Computed values

| Formula | Case | Theory | Remark | Result |
|---|---|---|---|---|
| amorphous-phase Ga2O3 | Ga atom (neighbours O at 1.83, 1.83, 1.88 and 1.90 Å; nearest metal Ga at 2.99 Å; 2.45 Å from the defect) at interstitial H (charge 0; as unbonded H; nearest metals Ga at 2.4 Å, Ga at 2.4 Å, Ga at 2.5 Å, Ga at 2.7 Å and Ga at 3.0 Å) | LAK on r²SCAN geometries | a learned potential made the glass; the isotropic part lacks core polarization; this form is never the stable one in HSE06 | isotropic hyperfine parameter for ⁶⁹Ga -50.9 MHz; smallest-magnitude ⁶⁹Ga A-tensor principal value -49.7 MHz; principal ⁶⁹Ga hyperfine coupling constant of intermediate magnitude -51.1 MHz; largest-magnitude principal value of the ⁶⁹Ga hyperfine tensor -51.9 MHz |
| wz-CoO(0001) with 5.7 bridging OH nm⁻², as a model of the native oxide on cobalt | bis(ethylcyclopentadienyl)ruthenium adsorbed on a full inhibitor layer of butanethiol (bound by BuSH + OH* → C4H9S* + H2O; 5.7 per nm²), 1.40 nm² cell | optB88-vdW//r²SCAN+rVV10 | not checked against measurements; this method nearly closes the oxide's gap | non-dissociative adsorption energy (negative if bound) -0.69 eV |
| layer of adsorbed OH on Si/Ti-terminated C54-phase TiSi2(131) (lattice parameters a < b < c) | 1.11 nm² cell | r²SCAN+rVV10//rev-vdW-DF2 | not checked against measurements; the surface itself rearranges; at best metastable in rev-vdW-DF2 | E_f per adsorbate at 13.6 nm⁻² (average, referenced to H2O(g) and H2(g)) -1.05 eV; E_f per adsorbate at 14.5 nm⁻² (average, referenced to H2O(g) and H2(g)) -1.02 eV; E_f per adsorbate at 15.4 nm⁻² (average, referenced to H2O(g) and H2(g)) -0.91 eV |
| vacant O site near the boundary between non-crystalline SiO2 and non-crystalline InGaZnO4 (model 2) | 3.0 Å into the amorphous SiO2 from interface 2, at a site bonded to 2 Si | hybrid DFT (HSE06) | one site in one model | net spin magnetic moment in charge state 0 0.00 μB; smallest Si-Si interatomic distance across the vacant site (charge state 0) 2.39 Å |